At the DFT (r2SCAN) level, orthorhombic V<sub>3</sub>C<sub>2</sub> in Cmcm shows an energy of formation of -0.6 eV per atom. According to DFT (LDA), a sheet of ScTe3 in Cmcm (1 layer) (remark: doubtful: it includes the strain energy of another functional's geometry) has an energy of formation of -0.7 eV per atom.